VReS4, 2D form, both in-plane lattice constants changed by -1%
functional: AM05
ionization potential: 5.73 eV

indium(II) selenide, 2D form
functional: GGA-PBEsol
ionization potential: 5.93 eV

ZrS2, sheet, +1.5% uniaxial strain along a shortest lattice vector
functional: r²SCAN
ionization potential: 6.79 eV

zinc monoxide, 2D form
functional: r²SCAN
ionization potential: 4.84 eV

stannic sulfide, 2D form
functional: GGA-PBE
ionization potential: 6.81 eV

Mg2GeSe6S, 2D form
functional: HSE06@PBE
ionization potential: 6.57 eV

BiSbSe3, sheet
functional: rev-vdW-DF2
remark: doubtful
ionization potential: 5.86 eV

BiSbSe2Te, 2D form, both in-plane lattice constants changed by -1%
functional: SCAN
ionization potential: 5.76 eV

MoSeTe, 2D form, both in-plane lattice constants changed by +0.75%
functional: GGA-PBEsol
remark: doubtful
ionization potential: 4.96 eV

moly disulfide, 2D form, both in-plane lattice constants changed by +2%
functional: HSE06
ionization potential: 6.30 eV

InSbSeTe2, 2D form, both in-plane lattice constants changed by +6%
functional: HSE06@PBE
remark: doubtful
ionization potential: 5.85 eV

Sn3S4Se2, 2D form
functional: PBE0@PBE
remark: doubtful
ionization potential: 6.97 eV

HSnPO3, 2D form, uniaxial strain of +2.25% in the sheet plane, transverse to the shortest primitive vector, no Poisson relaxation
functional: HSE06@PBE
ionization potential: 6.90 eV

SnGeSb4Te8, 2D form
functional: rev-vdW-DF2
ionization potential: 4.78 eV

PbIn2Te4, 2D form, keeping the PbBi2Te4 lattice
functional: HSE06
ionization potential: 5.66 eV

indium(II) sulfide, 2D form, -1.5% in-plane uniaxial strain perpendicular to the shortest lattice vector
functional: GGA-PBEsol
ionization potential: 6.43 eV